Computed values

BaMgGe in P213, (110) surface, 10.2 Å film | r2SCAN meta-GGA | E_vac − E_VBM: 2.47 eV
Na₂TlPS₄ (100) in I4̄2m, slab thickness = 10.6 Å | r²SCAN+rVV10 | E_vac − E_VBM: 5.78 eV
Ba2GeBi2 in C2/m, (010) surface, 6.9 Å film | DFT (PBEsol) | E_vac − E_VBM: 3.12 eV
Sn2InSbTe5 in Cmc21, sheet, 2 layers | vdW-DF-C09 | E_vac − E_VBM: 4.48 eV